## step in which adsorbed CH3CH2OH and adsorbed F react to give adsorbed CH3CH2O and adsorbed HF on Ru(0001)
r²SCAN+rVV10//rev-vdW-DF2 results
remark: not checked against measurements
reaction energy at infinite separation of the adsorbed species: 0.11 eV

## amorphous HfO2 with 6.7 OH per nm², reaction [C5H7O2]* + HfCl4 → Cl* + [C5H7O2]HfCl3* at a full inhibitor layer of acetylacetone (enol) (bound by Hacac + OH* → C5H7O2* + H2O; 3.3 per nm²), 1.19 nm² cell
rev-vdW-DF2//r²SCAN+rVV10 results
remark: not checked against measurements; in the adsorbed product the ligand only bridges to the surface; one patch of a glass that a learned potential made
reaction energy with the products still adsorbed, referenced to the separated reactants: -1.61 eV

## amorphous TiO2 film surface with an areal OH density of 4.1/nm², reaction Mo(MeCp)(CO)2(NO) → Mo(MeCp)(CO)(NO)* + CO (Mo(MeCp)(CO)2(NO) = dicarbonyl(methylcyclopentadienyl)(nitrosyl)molybdenum), simulation cell cross-section 1.46 nm²
HSE06-D3(BJ)//r²SCAN+rVV10 results
remark: not checked against measurements; one patch of a glass that a learned potential made
reaction energy with the products still adsorbed, referenced to the separated reactants: 0.09 eV
E(separated products) − E(separated reactants): 0.23 eV
reaction energy including product desorption, relative to the separated reactants, with the surface annealed: 0.07 eV
energy cost of desorbing the volatile by-product: 0.14 eV

## CH3C* dissociation to CH2C* and H* on Mo/Si-terminated t-MoSi2(110)
RPBE//rev-vdW-DF2 results
remark: not checked against measurements
reaction energy at infinite separation of the adsorbed species: 0.53 eV

## dissociation of adsorbed TiBr4 into adsorbed TiBr3 and Br on the N/Ti-terminated TiN(100) surface
optB88-vdW//rev-vdW-DF2 results
remark: this method puts whole depositions too far uphill
reaction energy at infinite separation of the adsorbed species: 0.74 eV

## reaction AlH2(EtCp)* → AlH2* + (EtCp)* on Al/Ni-terminated NiAl(110)
rev-vdW-DF2 results
remark: this method puts whole depositions too far uphill
reaction energy at infinite separation of the adsorbed species: 0.34 eV

## the reaction SiHI2* → SiHI* + I* on Ru/Si-terminated CsCl-type RuSi(110)
optB88-vdW//rev-vdW-DF2 results
remark: not checked against measurements
reaction energy at infinite separation of the adsorbed species: 0.09 eV

## scission of surface-bound MoO(C6H6) into surface-bound MoO and C6H6 on Mo(321)
rev-vdW-DF2 results
remark: this method puts whole depositions too far uphill
reaction energy at infinite separation of the adsorbed species: 0.19 eV

## N2H4* → NH2NH* + H* on Ir(111) already carrying 7.8 × 10¹⁴ NH/cm², cell cross-section 1.03 nm^2
rev-vdW-DF2 results
remark: not checked against measurements; the layer rearranges into a higher form than its reference, and a lower one may exist
reaction energy at infinite separation of the adsorbed species: -0.01 eV

## reaction Hf(N(CH3)2)(NH)* → Hf(N(CH3)2)* + NH* on Hf/N-terminated HfN(100)
r²SCAN+rVV10//rev-vdW-DF2 results
remark: this method puts whole depositions too far uphill; the program warned about an electronic state
reaction energy at infinite separation of the adsorbed species: 2.25 eV

## H-terminated Si(001)-(2×1) with rebonded SB steps, reaction SiH2(g) + H* → SiH3* (insertion in a surface bond) at a surface Si atom that is rebonded to a step, periodic surface cell, 4.73 nm²
RPBE//r²SCAN+rVV10 results
remark: not checked against measurements; a structure isn't fully relaxed
reaction energy with the separated reactants as the zero of energy, to the product: -2.48 eV

## bare Cu(111), reaction [C6H4N3]* + HfCp(NMe2)3 → NMe2* + [C6H4N3]Hf(C5H5)(NMe2)2* (HfCp(NMe2)3 = (cyclopentadienyl)tris(dimethylamido)hafnium) at a full inhibitor layer of benzotriazole (bound by benzotriazole → C6H4N3* + ½ H2; 4.7 per nm²), less one molecule per cell,, 1.48 nm² cell
r²SCAN+rVV10 results
remark: not checked against measurements; a surface atom is drawn up, over an unknown barrier
reaction energy with the products still adsorbed, referenced to the separated reactants: 0.14 eV

## Al(N(CH3)2)Br2* → Al(N(CH3)2)Br* + Br* on the Al-terminated γ-TiAl(110) surface
optB88-vdW//rev-vdW-DF2 results
remark: this method puts whole depositions too far uphill
reaction energy at infinite separation of the adsorbed species: 0.12 eV

## reaction Si2* → 2 Si* on Si-terminated PtSi(011) (axes b < a < c)
RPBE//rev-vdW-DF2 results
remark: not checked against measurements
reaction energy at infinite separation of the adsorbed species: 0.13 eV

## splitting of CH2C(C)C(CH2)CH2* into CH2CCH2* and CH2CC* on the RuAl(100) surface with aluminum as the outermost layer
optB88-vdW//rev-vdW-DF2 results
remark: not checked against measurements
reaction energy at infinite separation of the adsorbed species: 0.30 eV

## W(110) with a terrace F density of 8.0 per nm², etch step *WO2 + *F → WO2F(g) (the W is an adatom, and takes F from the terrace), 1.13 nm^2 surface supercell
rev-vdW-DF2//r²SCAN+rVV10 results
remark: not checked against measurements
reaction energy to the adsorbed products, before desorption: -0.03 eV
E(adsorbed product, lowest form found) − E(reactant state): -0.34 eV

## amorphous SiO2 with 4.1 OH per nm², reaction O-H* + Ta(NMe2)5 → O-Ta(NMe2)4* + HNMe2 (Ta(NMe2)5 = pentakis(dimethylamido)tantalum) at a full inhibitor layer of acetic acid (bound by AcOH + OH* → C2H3O2* + H2O; 3.4 per nm²), less one molecule per cell,, 1.45 nm² cell
ωB97M-V//r²SCAN+rVV10 results
remark: not checked against measurements; one patch of a glass that a learned potential made; the slab has a lower form
reaction energy with the products still adsorbed, referenced to the separated reactants: -0.76 eV
E(separated products) − E(separated reactants): -1.35 eV

## splitting of the cyclic adsorbate CH(O)CHCHCHCHCH into adsorbed C6H6 and one oxygen adatom on the (211) face of rhodium
RPBE//rev-vdW-DF2 results
remark: not checked against measurements
reaction energy at infinite separation of the adsorbed species: -1.25 eV

## Pt(111) with a terrace F density of 3.7 per nm², etch step *PtF3 + *F → PtF4(g) (the Pt is an adatom, and takes F from the terrace), 1.07 nm^2 surface supercell
r²SCAN+rVV10 results
remark: not checked against measurements; its electronic state is in doubt; the open-shell product is less sure
energy of reaction with the products at infinite separation: 2.83 eV
energy of the desorbed gaseous product relative to its adsorbed state: 2.83 eV
energy to desorb the gaseous product from its lowest-energy adsorbed form found: 3.06 eV

## amorphous Si3N4 with 4.3 NH2 and 4.3 NH per 100 Å² of surface, reaction N-H* + HfCp(NMe2)3 → N-Hf(C5H5)(NMe2)2* + HNMe2 (HfCp(NMe2)3 = (cyclopentadienyl)tris(dimethylamido)hafnium) at a full inhibitor layer of acetylacetone (enol) (bound by Hacac + NH2* → C5H7O2* + NH3; 3.4 per nm²), less one molecule per cell,, simulation cell cross-section 1.16 nm²
optB88-vdW//r²SCAN+rVV10 results
remark: not checked against measurements; its edge-sharing tetrahedra may be unusually reactive; one patch of a glass that a learned potential made; the slab has a lower form
E(separated products) − E(separated reactants): 0.52 eV

## amorphous SiBCN with 8 at.% H (Si28B24N54C8H10 model), reaction Si-C + NH3 → Si-NH2 + H-C of one molecule with one Si-C bond, attack on Si bonded to 3 N and 1 C, cleaving one typical 1.88 Å bond to C that carries 1 B and 3 Si, at 77°, 99° and 115° to that bond
r²SCAN on r²SCAN+rVV10 geometries results
remark: the same calculation in r2SCAN+rVV10 missed its lab check on reaction energies; the glass is a bond-switching model; this glass's gap and easiest reactions may be those of defects; counted from a lower form of the glass
energy of reaction from the separated gas molecule and glass, negative when energetically favored: 0.23 eV

## amorphous phase of Ta2O5, reaction Ta-O + H2 → Ta-H + H-O of one molecule with one Ta-O bond, arithmetic mean across 3 typical bonds
PBE0-D3(BJ) on r²SCAN+rVV10 geometries results
remark: the same calculation in r2SCAN+rVV10 missed its lab check on reaction energies; a learned potential made the glass; the search is unsure in glasses with a metal; reducing the cations instead may be far more favourable; at some sites the attacked bond doesn't fully break
energy of reaction from the separated gas molecule and glass, negative when energetically favored: 1.24 eV

## the reaction ScI3* → ScI2* + I* on Al/Sc-terminated Al3Sc(111)
RPBE//rev-vdW-DF2 results
remark: this method puts whole depositions too far uphill
reaction energy at infinite separation of the adsorbed species: 0.59 eV

## hydroxylated m-ZrO2(-111) with 4.5 × 10¹⁴ bridging OH/cm², reaction O-H* + Hf(NMe2)4 → O-Hf(NMe2)3* + HNMe2 (Hf(NMe2)4 = tetrakis(dimethylamido)hafnium), simulation cell cross-section 1.33 nm²
HSE06-D3(BJ)//r²SCAN+rVV10 results
remark: not checked against measurements; the gaseous product is hardly bound there
reaction energy with the products still adsorbed, referenced to the separated reactants: -3.46 eV